DFT results

We ran r2SCAN molecular dynamics on the recoil ejection of HfF2 from the surface of monoclinic HfO₂ (-111) slab, initially bare and then modified by exchanging O for 2 F (10.7 per nm²) (10.88 eV recoil of HfF₂ as a whole along the outward surface normal, 4 Hf-F bonds to the surface, Hf 1.63 Å below the highest atom, 1.31 nm² cell, 0 K, single trajectory, departing fragment = kicked atoms plus any ligands still attached, minus any atoms that broke away) (remark: may be off, as the trajectory didn't conserve energy well) and found that its force pulling the departing fragment back (at 179.97 fs) is 0.20 eV/Å.